First-principles data

monoclinic ZrO2 in P21/c, Ga on Zr's site, charge +2, spin 3/2, about C1 symmetry, nucleus: O with 1 Ga at 1.92 Å and 3 Zr at 2.22 to 2.47 Å, 3.25 Å from the atom with the most spin
functional: hybrid DFT (HSE06)
remark: a lower, rearranged state exists
¹⁷O isotropic hyperfine coupling constant: -2.92 MHz
¹⁷O anisotropic hfi parameter (A∥ − a)/2: -2.89 MHz
¹⁷O quadrupole coupling constant: -2.83 MHz
nuclear quadrupole coupling asymmetry η: 0.43
integrated spin magnetization in the atom's Voronoi volume: 0.049 electrons
s-orbital spin population in the atom's PAW sphere: 0.001 electrons